Computed values

PET-OMat-S (machine-learned potential) run on intermetallic Co2NiCu (P21/m), ε_[100] = +3%, uniaxial finished: average volume per atom = 11.2 Å^3/atom
r²SCAN run on KCuBi2O2Se2 (P-4m2) finished: average volume per atom = 20.2 Å^3/atom